DFT results

Calculations on Ba2SrSn3O9 (space group Cmmm) with rigid-ion Morse (force field) yield a lowest optical phonon at the zone centre (negative if imaginary) of 87.28 cm⁻¹.
Calculations on Ba2SrCl6 (space group P-62m) with DFT-PBEsol yield a lowest optical phonon at the zone centre (negative if imaginary) of 55.92 cm⁻¹, a mean electronic relative permittivity of 3.436, a long-wavelength refractive index (mean over directions) of 1.854 and a birefringence (extraordinary less ordinary index) of -0.033.
With DFT (LDA), we obtain for Pb2GeO4 (space group I4/mmm) a lowest optical phonon at the zone centre (negative if imaginary) of -68.22 cm⁻¹.
Calculations on LaPt12B6 (space group R-3m) with DFT-r2SCAN yield a lowest optical phonon at the zone centre (negative if imaginary) of -49.11 cm⁻¹.
Calculations on ScOs2Ge2 (space group I4/mmm) with MACE-MPA-0 (machine-learned potential) yield a lowest optical phonon at the zone centre (negative if imaginary) of 52.02 cm⁻¹.
Calculations on KU2Te6 (space group Immm) with MACE-MPA-0 (machine-learned potential) yield a lowest optical phonon at the zone centre (negative if imaginary) of 28.12 cm⁻¹.
With PET-OMat-S (machine-learned potential), we obtain for Hf3Sc3CoSb2 (space group P-62m) a lowest optical phonon at the zone centre (negative if imaginary) of 84.10 cm⁻¹.
With r2SCAN+D3(BJ), we obtain for C20H14F4O4 (space group P-1) a lowest optical phonon at the zone centre (negative if imaginary) of 34.88 cm⁻¹.
With PET-MAD-S 1.6 (machine-learned potential), we obtain for ZrTa2Ti3Sn3 (space group Amm2) a lowest optical phonon at the zone centre (negative if imaginary) of 79.47 cm⁻¹.
Calculations on Sn4S3Te (space group Amm2) with DFT-PBEsol yield a lowest optical phonon at the zone centre (negative if imaginary) of -62.09 cm⁻¹.
With PET-MAD-S 1.6 (machine-learned potential), we obtain for TiPtSi2 (space group Pmmm) (remark: doubtful: it relaxed to a cell whose proportions differ from the given one's by over 8%) a lowest optical phonon at the zone centre (negative if imaginary) of 96.33 cm⁻¹.
Calculations on Mg2LaNbO6 (space group C2/m) with MACE-MPA-0 (machine-learned potential) yield a lowest optical phonon at the zone centre (negative if imaginary) of -136.1 cm⁻¹.